DFT results

Ta3MnAl2C (tantalum manganese aluminum carbide) (Fd-3m, #227) was studied in DFT (r2SCAN), where its average volume per atom equals 14.1 A^3/atom.
CrMnIrSi (chromium manganese iridium silicide) (F-43m, #216) was studied in DFT (r2SCAN), where its computed band-gap energy equals 0.00 eV.
Within hybrid DFT (HSE06), TlTcH2Br8 (C2/m, #12) is found to have a computed band-gap energy of 0.91 eV.
Sr2IrSn2 intermetallic (C2/m, #12) was studied in DFT (r2SCAN), where its σ_abs/V for a small spherical nanoparticle in water at λ = 400–700 nm equals 21 μm²/μm³ and its σ_abs/V for a small spherical nanoparticle in water at λ = 700–1350 nm equals 8.6 μm²/μm³.